At the r2SCAN level, Mg3Sc2N4 (P-3m1) shows a theoretical density of 3.38 g/cm³ and a cohesive energy E_c of 4.80 eV atom⁻¹.
According to r2SCAN, Y3Cu4 (#148) has a theoretical density of 6.27 g/cm³, a signed distance to the hull of all other phases (positive above) of 66 meV per atom, a cohesive energy E_c of 4.17 eV atom⁻¹ and a density of states at the Fermi level of 0.53 per eV per atom.
At the r2SCAN+U level, MnFe3F10 (#1) shows a theoretical density of 3.70 g/cm³.
According to PBEsol, NbFeB2 (#38) has a theoretical density of 7.30 g/cm³, a signed distance to the hull of all other phases (positive above) of 161 meV per atom and a density of states at the Fermi level of 0.48 per eV per atom.
According to r2SCAN, Mn2PdGa (#139) has a theoretical density of 7.98 g/cm³, a signed distance to the hull of all other phases (positive above) of 55 meV per atom, a cohesive energy E_c of 3.70 eV atom⁻¹ and a density of states at the Fermi level of 0.44 per eV per atom.
At the r2SCAN level, GaZr3N5 (#12) shows a theoretical density of 6.11 g/cm³, a signed distance to the hull of all other phases (positive above) of 68 meV per atom and a cohesive energy E_c of 6.36 eV atom⁻¹.
According to r2SCAN+U, Ti2WO6 (#60) has a theoretical density of 6.48 g/cm³ and a signed distance to the hull of all other phases (positive above) of 17 meV per atom.
According to r2SCAN+rVV10, BiSb2Se5 (C2/m) has a theoretical density of 6.26 g/cm³, a signed distance to the hull of all other phases (positive above) of 26 meV per atom and a cohesive energy E_c of 3.00 eV atom⁻¹.
According to r2SCAN+U, CuAl2O4 (#141) has a theoretical density of 4.61 g/cm³. Measurements on CuAl2O4 (spinel, Fd-3m) find a density of 4.55 g/cm³ (X-ray density).
According to r2SCAN, D1a WNi4 has a theoretical density of 12.24 g/cm³, a signed distance to the hull of all other phases (positive above) of -7 meV per atom, a cohesive energy E_c of 5.38 eV atom⁻¹ and a density of states at the Fermi level of 0.87 per eV per atom.
According to r2SCAN, Ga2IrO6 (#136) has a theoretical density of 7.72 g/cm³, a signed distance to the hull of all other phases (positive above) of 46 meV per atom and a cohesive energy E_c of 4.75 eV atom⁻¹.
At the r2SCAN level, Sr2CuNiCoFeN4 (#139) shows a theoretical density of 5.61 g/cm³, a signed distance to the hull of all other phases (positive above) of 50 meV per atom, a cohesive energy E_c of 4.46 eV atom⁻¹ and a density of states at the Fermi level of 0.24 per eV per atom.
According to r2SCAN, Sr2ZnGeS5 (#14) has a theoretical density of 3.63 g/cm³, a signed distance to the hull of all other phases (positive above) of 33 meV per atom and a cohesive energy E_c of 4.09 eV atom⁻¹.
According to r2SCAN+rVV10, RhVS3 (P21/c) has a theoretical density of 5.19 g/cm³, a signed distance to the hull of all other phases (positive above) of 54 meV per atom and a cohesive energy E_c of 4.89 eV atom⁻¹.
According to r2SCAN+rVV10, Ti3AlP4 (#156) has a theoretical density of 3.67 g/cm³, a signed distance to the hull of all other phases (positive above) of 197 meV per atom, a cohesive energy E_c of 5.07 eV atom⁻¹ and a density of states at the Fermi level of 0.55 per eV per atom.
At the r2SCAN level, Rb2ThIrO6 (R3) shows a theoretical density of 6.29 g/cm³, a signed distance to the hull of all other phases (positive above) of 127 meV per atom and a cohesive energy E_c of 5.17 eV atom⁻¹.
According to r2SCAN, LiMn2Pd3 (#123) has a theoretical density of 8.51 g/cm³, a signed distance to the hull of all other phases (positive above) of 11 meV per atom, a cohesive energy E_c of 3.88 eV atom⁻¹ and a density of states at the Fermi level of 0.32 per eV per atom.
According to r2SCAN+rVV10, LaNi2Au3Sb4 (#6) has a theoretical density of 10.45 g/cm³, a signed distance to the hull of all other phases (positive above) of 191 meV per atom, a cohesive energy E_c of 3.95 eV atom⁻¹ and a density of states at the Fermi level of 0.45 per eV per atom.
According to r2SCAN+rVV10, ZnFeAuSe3 (P21) has a theoretical density of 6.80 g/cm³, a signed distance to the hull of all other phases (positive above) of 53 meV per atom, a cohesive energy E_c of 3.48 eV atom⁻¹ and a density of states at the Fermi level of 0.18 per eV per atom.
At the r2SCAN+rVV10 level, Mg2HfAs (P3) shows a theoretical density of 5.87 g/cm³, a signed distance to the hull of all other phases (positive above) of 86 meV per atom, a cohesive energy E_c of 3.86 eV atom⁻¹ and a density of states at the Fermi level of 0.37 per eV per atom.
According to r2SCAN+rVV10, SnMoN2 (#187) has a theoretical density of 7.95 g/cm³, a signed distance to the hull of all other phases (positive above) of 46 meV per atom, a cohesive energy E_c of 5.09 eV atom⁻¹ and a density of states at the Fermi level of 0.19 per eV per atom.
At the r2SCAN level, Co3NiCu6 (#160) shows a theoretical density of 9.20 g/cm³, a signed distance to the hull of all other phases (positive above) of 47 meV per atom, a cohesive energy E_c of 4.18 eV atom⁻¹ and a density of states at the Fermi level of 0.54 per eV per atom.
At the r2SCAN level, SrBi2SiO6 (P21/c) shows a theoretical density of 6.87 g/cm³ and a cohesive energy E_c of 5.07 eV atom⁻¹.
According to r2SCAN+rVV10, CoTe (#194) has a theoretical density of 8.45 g/cm³, a cohesive energy E_c of 3.81 eV atom⁻¹ and a density of states at the Fermi level of 0.307 per eV per atom. Experimentally, CoTe (P63/mmc) has a density of 8.77 g/cm³ (B8).
At the r2SCAN level, BaAl2TeO6 (P-1) shows a theoretical density of 5.04 g/cm³, a signed distance to the hull of all other phases (positive above) of 63 meV per atom and a cohesive energy E_c of 5.50 eV atom⁻¹.
According to r2SCAN+U, MnFeSc2O6 (#157) has a theoretical density of 4.46 g/cm³ and a signed distance to the hull of all other phases (positive above) of 12 meV per atom.
According to r2SCAN, CuSi2 (#164) has a theoretical density of 3.90 g/cm³, a signed distance to the hull of all other phases (positive above) of 190 meV per atom, a cohesive energy E_c of 4.25 eV atom⁻¹ and a density of states at the Fermi level of 0.26 per eV per atom.
According to r2SCAN, Ba2NiRuTe6 (#187) has a theoretical density of 6.65 g/cm³, a signed distance to the hull of all other phases (positive above) of 412 meV per atom, a cohesive energy E_c of 3.49 eV atom⁻¹ and a density of states at the Fermi level of 0.49 per eV per atom.
According to r2SCAN, Ca2RuO5 (#2) has a theoretical density of 4.17 g/cm³, a signed distance to the hull of all other phases (positive above) of 108 meV per atom, a cohesive energy E_c of 5.19 eV atom⁻¹ and a density of states at the Fermi level of 0.31 per eV per atom.
At the r2SCAN level, YCrRu (Imma) shows a theoretical density of 7.38 g/cm³, a signed distance to the hull of all other phases (positive above) of 109 meV per atom, a cohesive energy E_c of 4.74 eV atom⁻¹ and a density of states at the Fermi level of 0.91 per eV per atom.
At the r2SCAN level, TiVGaC (#164) shows a theoretical density of 5.92 g/cm³, a signed distance to the hull of all other phases (positive above) of 9 meV per atom, a cohesive energy E_c of 5.66 eV atom⁻¹ and a density of states at the Fermi level of 0.34 per eV per atom.
According to r2SCAN, InRhVO6 (#2) has a theoretical density of 5.61 g/cm³, a signed distance to the hull of all other phases (positive above) of 210 meV per atom and a cohesive energy E_c of 4.91 eV atom⁻¹.